* α-GaN, B–B complex (B_{Ga}–B_{Ga}), charge +1, spin 1/2, about C1 symmetry, nucleus: Ga with 4 N at 1.93 to 1.99 Å, 4.36 Å from the atom with the most spin: HSE06 hybrid DFT (remark: the isotropic part lacks core polarization) ⁶⁹Ga A-tensor eigenvalue of least magnitude 30.1 MHz, gallium-69 hyperfine parameter along the principal axis of second-strongest coupling 30.2 MHz, ⁶⁹Ga principal hyperfine coupling constant (largest in magnitude) 52.1 MHz
* β-Ga2O3 (space group C2/m), Mn on Ga's site, charge 0, spin 2, on the Ga site with 6 O at a mean 2.00 Å, about C1 symmetry, nucleus: Ga with 6 O at 1.94 to 2.07 Å, 3.06 Å from the atom with the most spin, mean of 2 alike: HSE06 hybrid DFT (remark: the isotropic part lacks core polarization) ⁶⁹Ga A-tensor eigenvalue of least magnitude 8.47 MHz, gallium-69 hyperfine parameter along the principal axis of second-strongest coupling 8.59 MHz, ⁶⁹Ga principal hyperfine coupling constant (largest in magnitude) 10.9 MHz